DFT results

HfSTe in P-3m1 / PBE+D3(BJ) / density of electronic states g(E) within roughly 0.4 eV on either side of the Fermi level 0.274 states/eV per atom
WS3 in Imma, neutral W vacancy, 32-atom cell / PBE / density of electronic states g(E) within roughly 0.4 eV on either side of the Fermi level 0.520 states/eV per atom
tetragonal MnCoB2 in I-4m2, neutral Mn vacancy, simulation box of 32 atoms / PBEsol / density of electronic states g(E) within roughly 0.4 eV on either side of the Fermi level 0.684 states/eV per atom / spin polarization around the Fermi energy 11.79 % / M_tot per cell 8.299 μB / largest on-site spin moment 1.434 μB
orthorhombic La2ThIr3Cd3 in Amm2 / PBEsol / density of electronic states g(E) within roughly 0.4 eV on either side of the Fermi level 0.590 states/eV per atom / enthalpy of mixing ΔH_mix from the P-62m end members ThIrCd and LaIrCd -12.56 meV atom⁻¹
hexagonal ReB2 in P63/mmc, neutral Re vacancy, 24-atom cell / PBEsol / density of electronic states g(E) within roughly 0.4 eV on either side of the Fermi level 0.360 states/eV per atom
monoclinic PdNiSi2 in P2_1/m, neutral Ni vacancy, simulation box of 32 atoms / PBE / density of electronic states g(E) within roughly 0.4 eV on either side of the Fermi level 0.317 states/eV per atom
trigonal SiSn in P3m1, Al atom occupying a Si lattice site (site 2 of 4), 25% Al doping / PBEsol / density of electronic states g(E) within roughly 0.4 eV on either side of the Fermi level 0.217 states/eV per atom
trigonal Ge3Si2C in P3m1, As atom occupying a Ge lattice site (next to 3 Ge and 1 Si), 1 out of 12 / PBEsol+D3(BJ) / density of electronic states g(E) within roughly 0.4 eV on either side of the Fermi level 0.137 states/eV per atom
orthorhombic HfZr3CN3 in Pmmm, neutral antisite N on the C sublattice, simulation box of 32 atoms / PBE / density of electronic states g(E) within roughly 0.4 eV on either side of the Fermi level 0.306 states/eV per atom
PtNiSi2 in Pmn21 / r2SCAN / density of electronic states g(E) within roughly 0.4 eV on either side of the Fermi level 0.251 states/eV per atom
H-phase Ti2AlN, Sn atom occupying a Ti lattice site, 1 out of 16 / PBE / density of electronic states g(E) within roughly 0.4 eV on either side of the Fermi level 0.433 states/eV per atom
cubic HfZr3C4 in Pm-3m, vanadium atom occupying a Zr lattice site, 1 out of 12 / r2SCAN / density of electronic states g(E) within roughly 0.4 eV on either side of the Fermi level 0.170 states/eV per atom
CuZnO2 in P3m1, F substituting for O (site 2 of 6), 1 in 18 / PBEsol / density of electronic states g(E) within roughly 0.4 eV on either side of the Fermi level 0.618 states/eV per atom
monoclinic TiPtSe2Te2 in Pm, Br atom occupying a Te lattice site (next to 1 Pt and 2 Ti), 1 out of 8 / PBE+D3(BJ) / density of electronic states g(E) within roughly 0.4 eV on either side of the Fermi level 0.284 states/eV per atom
LiZn3 in P63/mmc, neutral Zn-on-Li antisite, 24-atom cell / PBE (remark: doubtful) / density of electronic states g(E) within roughly 0.4 eV on either side of the Fermi level 0.226 states/eV per atom
IrCoCu2Al4 in Cmm2, neutral Co-on-Al antisite (site 2 of 3), 32-atom cell / PBEsol / density of electronic states g(E) within roughly 0.4 eV on either side of the Fermi level 0.300 states/eV per atom / spin polarization around the Fermi energy -47.74 % / M_tot per cell 2.89 μB / largest on-site spin moment 1.804 μB